1. pristine am-HfO2 surface, S atom (in SH; bonded to H, and to Hf of the surface; accepting an H bond from O) of reacted H2S (split into SH (on Hf) and H (on O)), surface coverage 0.84 nm⁻²: PBEsol ΔSCF on r²SCAN+rVV10 geometries (remark: its lab check passed, but had no case like this; one small patch, and a learned potential made the glass; other products may be lower) core-level S 2p3/2 binding energy (from the vacuum level of the adsorbate-free surface, calibrated to one measured line) 166.98 eV